Simulation summary

When the reaction Mo(PhEt)2 → Mo(PhEt)* + PhEt* (Mo(PhEt)2 = bis(ethylbenzene)molybdenum) at a full inhibitor layer of ethanol (bound by EtOH → C2H5O* + ½ H2; 6.7 per nm²), less one molecule per cell, on pristine (100) surface of TiN (1.78 nm² cell, gas at 10 Pa) is calculated with transition-state theory on rev-vdW-DF2//r2SCAN+rVV10 (remark: not checked against measurements; a by-product's leaving isn't counted; from a constrained structure, not a true saddle; with estimated vibrations), the log10 of the net turnover frequency in s⁻¹ at 150 °C, neglecting competing reactions is -35.8, the log10 of the net turnover frequency in s⁻¹ at 250 °C, neglecting competing reactions is -29.3 and the log10 of the net turnover frequency in s⁻¹ at 350 °C, neglecting competing reactions is -24.9.

When the reaction Al(acac)* → Al* + acac* on Ru(10-15) (acac: acetylacetonate) is calculated with rev-vdW-DF2 (remark: this method missed its lab check; the barrier may be too low, as DFT didn't follow the whole path), the activation energy (Ea) relative to the adsorbed reactant state is 1.11 eV.

When indium at a substitutional copper site at the extrinsic stacking fault on the (111) plane in Cu (copper) (Fm-3m, No. 225) is calculated with RPBE on r2SCAN geometries (remark: not checked against measurements), the ΔE_seg (site adjacent to the fault plane, nearest position, negative = segregation favored) is -0.039 eV.

When monoclinic (P21/c) Hf0.5Zr0.5O2 with Lu on 6.25% of the cation sites and Ta on 6.25% of the cation sites (stress-free, one quasi-random Hf14Zr14Lu2Ta2O64 cell) is calculated with DFT-PBEsol, the ⟨ε^S⟩, static relative permittivity is 19.7, the lowest principal clamped static permittivity ε^S is 16.1, the middle eigenvalue of the static dielectric tensor at fixed strain is 20.6 and the greatest principal value of the static relative permittivity tensor at zero strain change is 22.6.

We ran r2SCAN+rVV10 on hexagonal Al0.67Sc0.33N (layered, basal planes fixed flat) with 6.25% Be cation-site occupancy and a compensating N-site vacancy fraction of 2.08% (stress-free, one quasi-random Al29Sc16Be3N47 cell) (remark: the same calculation in HSE06 missed its lab check) and found that its theoretical energy gap (counting any defect levels) is 1.10 eV.

When the reaction MoCp2H2 → MoH(C5H5)2* + H* (MoCp2H2 = bis(cyclopentadienyl)dihydridomolybdenum) at a full inhibitor layer of acetic acid (bound by AcOH → C2H3O2* + ½ H2; 7.4 per nm²) on bare tungsten(110) (1.48 nm² cell, gas at 10 Pa) is calculated with transition-state theory on rev-vdW-DF2//r2SCAN+rVV10 (remark: not checked against measurements; from a constrained structure, not a true saddle; the inhibitors move aside, over an unknown barrier; with estimated vibrations), the activation energy of the reaction from the adsorbed state, from the local Arrhenius slope at 250 °C is 5.43 eV, the log10[k(250 °C)/s⁻¹] for the adsorbed precursor state reacting is -40.1 and the log10 γ (γ = reaction probability per collision) at 250 °C is -54.0.

When Hf-substituted anatase TiO2 (3 Hf on Ti sites per 8 formula units) (one quasi-random cell, stress-free, space group P2) is calculated with r2SCAN+rVV10 (remark: not checked against measurements), the shortest crystallographic axis length is 3.849 Å, the length of the intermediate cell axis is 3.849 Å, the longest cell parameter is 9.953 Å, the formula-unit volume is 36.87 Å^3 and the largest deviation of an atom from its ideal position is 0.12 Å.

We ran DFT (LDA) on antipolar orthorhombic ZrO2 (space group Pbca) in which yttrium and gallium substitute for 3.12% and 3.12% of the cations, respectively, and 1.56% of the oxygen sites are left empty to compensate (stress-free, one quasi-random Zr30YGaO63 cell) (remark: not checked against measurements) and found that its shortest axis of the pseudocubic unit cell is 4.993 Å, its intermediate pseudocubic lattice constant is 5.042 Å and its long-axis lattice parameter of the pseudocubic cell is 5.204 Å.

When Mo(110) with adsorbed CH2NC is calculated with rev-vdW-DF2 (remark: this method missed its lab check), the ΔEf (vs. CH4(g), NH3(g), H2(g)) is 1.84 eV.

When the reaction O-InMe2* + H2O → O-InMe(OH)* + CH4 (co-reactant's ligand exchange; following O-H* + InMe3 → O-InMe2* + CH4; the grafted In is bonded to one O and one OH of the surface) on hydroxylated rutile SnO2(110), with 4.7 terminal OH and 4.7 bridging OH per nm² (1.29 nm² cell) is calculated with r2SCAN+rVV10 (remark: sensitive to the slab's thickness), the ZPE(TS) − ZPE(adsorbed state) is -0.14 eV, the ΔZPE of the transition state relative to the separated reactants is -0.04 eV, the zero-point energy correction to the adsorption energy before reaction is 0.10 eV and the change in the reaction energy on including ZPE, for separated reactants going to separated products is 0.02 eV.

When the gas-phase dissociation Ta(NtBu)(NEt2)3 → Ta(NEt2)3 + NtBu is calculated with r2SCAN-D4//ωB97X-D3(BJ) (remark: not checked against measurements), the bond dissociation energy (BDE) at 0 K is 6.18 eV.

We ran HSE06-D3(BJ)//r2SCAN+rVV10 on the reaction Ru(tmm)(CO)3 → Ru(tmm)(CO)2* + CO (Ru(tmm)(CO)3 = tricarbonyl(trimethylenemethane)ruthenium) at a full inhibitor layer of octylphosphonic acid (bound by OctPO3H2 + OH* → PC8H18O3* + H2O; 0.7 per nm²) on methylated amorphous SiO2 with 2.8 Si-CH3/nm² and 1.4 OH/nm² (model of SiOCH) (1.45 nm² cell) (remark: not checked against measurements; one patch of a glass that a learned potential made; the slab may have a lower form) and found that its reaction energy to the fully separated products, referenced to the separated reactants is 1.19 eV.

When a surface Hf atom (bonded to 7 O, and to F of the adsorbate; 1.9 Å below the adsorbate-free surface's top heavy atom) beside reacted ClF3 (split into ClF2 (on Hf) and F (on Hf)) on hydroxylated monoclinic HfO2(-111), with 2.3 terminal OH and 2.3 bridging OH per nm² (coverage 0.76 per nm²) is calculated with r2SCAN on r2SCAN+rVV10 geometries (remark: other products may be lower), the ground-state Bader charge of Hf is 2.67 e and the Bader charge on core-ionised Hf, counting the hole's positive charge is 2.80 e.

When Si2H6/TaSi2(10-12) (Si-terminated) is calculated with rev-vdW-DF2 (remark: this method missed its lab check; an adsorbate has partly split), the energy of adsorption (negative = exothermic) is -1.41 eV and the ΔE_form (ref. SiH4(g) and H2(g)) is -1.30 eV.

When substitutional platinum in Si (silicon) (charge -1, spin 1/2, about C1 symmetry, nucleus: Pt with 4 Si at 2.31 to 2.34 Å, part of the defect and with the most spin) is calculated with r2SCAN on HSE06 geometries (remark: not the lowest state that a search found; the ground state is unsure), the spin-up minus spin-down electron count in the atom's Voronoi cell is 0.214 electrons.

When the second intermediate in the aqueous cleavage of the Y-O bond of YCl2(H2O)-OY(OH)2(H2O) (a cluster model of Y2O3) by H2O2 (keeping its O-O bond) (3 further explicit waters, etchant at 1 mol/L, a path on which the metal first binds the new group; at this point: with the bond whole and a new group other than water on the metal) is calculated with ωB97M-V/SMD//B3LYP-D4, the Wiberg bond index of the Y–O bond to the leaving group is 0.36, the central Y atomic charge (IAO) is 1.18 e and the partial charge on the leaving oxygen from intrinsic atomic orbital analysis is -0.82 e.